- Br impurity at the coincidence interface of (111)-oriented Cu and (0001)-oriented Ru, lowest-energy site, 1 solute per 0.72 nm², 13:12 coincidence of surface cells, 16.1° rotation, Ru strained -2.7% and -2.7%: r²SCAN (remark: an idealized interface, with no sites tried inside the Ru) minimum Br-Ru distance from the solute 2.48 Å, minimum Br-Cu distance from the solute 2.58 Å, QTAIM charge of the Br solute -0.42 e, volume of the Voronoi polyhedron around the Br solute 13.7 Å3